DFT results

GGA-PBEsol gives IrPdSi2 (space group Pmn21) (-3% biaxial strain in the (001) plane) a density of states within about 0.2 eV of the Fermi energy of 0.191 states/eV per atom, an E_strain of 30.25 meV atom⁻¹ and a mean biaxial stress (tension positive) of -11.55 GPa. GGA-PBEsol gives a sheet of Zr2SSe2Te (both in-plane lattice constants changed by +2%) (remark: doubtful) a density of states within about 0.2 eV of the Fermi energy of 0.086 states/eV per atom.